First-principles data

[PET-MAD (a learned potential)] doubly S-substituted Cu Σ3(110) twist grain boundary (loose and tight sites): segregation energy normalised per defect = -0.467 eV, excess free volume = 1.28 Å
[r2SCAN (relaxing)] (11-22) grain boundary in ruthenium with carbon occupying interstice 1 and replacing the host atom at the spacious site: segregation energy normalised per defect = -0.0277 eV, excess free volume = 0.780 Å, area-specific resistance = 0.6719 fΩ m²
[r2SCAN] a Σ3 twist (110) grain boundary in Mo with O in hole 2: segregation energy normalised per defect = -1.61 eV, GB energy = -0.521 J/m^2, excess free volume = 0.313 Å, area-specific resistance = 1.157 fΩ m²
[PET-MAD (a learned potential)] a (20-23) grain boundary in Ru with S in hole 3 and S for its tight atom: segregation energy normalised per defect = -0.392 eV, excess free volume = 1.06 Å
[PET-MAD (a learned potential)] Σ11(332) grain boundary in Cu, second form, with Si in hole 1 and Si in hole 2: segregation energy normalised per defect = -0.0234 eV, GB energy = 0.837 J/m^2, excess free volume = 0.983 Å
[PET-MAD (a learned potential)] a Σ13(320) grain boundary in Mo with S in hole 1 and S for its roomy atom: segregation energy normalised per defect = -1.83 eV, excess free volume = 0.788 Å
[r2SCAN] C-doped Cu Σ5(210) grain boundary (interstitial site 1, 3× cell): segregation energy normalised per defect = -0.897 eV, excess free volume = 0.436 Å, area-specific resistance = 0.3554 fΩ m²
[PET-MAD (a learned potential)] Ru (11-23) grain boundary with substitutional O at the tight site: segregation energy normalised per defect = -0.192 eV, GB energy = 1.51 J/m^2, excess free volume = 0.778 Å